formula & case & method & remark & Hf 4f7/2 binding energy (referenced to the vacuum level of the adsorbate-free surface, calibrated to one measured line) [eV] \\
\hline
clean monoclinic HfO2(001) slab & surface Hf atom (bonded to 5 O, and to O of the adsorbate; 1.1 Å below the adsorbate-free surface's top heavy atom; one of 2 alike) beside intact adsorbed RuO4, coverage 0.95 per nm² & PBEsol ΔSCF on r2SCAN+rVV10 geometries & its lab check passed, but had no case like this; the surface is metastable, as it has a lower form; its calibration, in a metal, may not carry over; a bond of the surface opens; less sure for a transition metal in a compound & 21.74 \\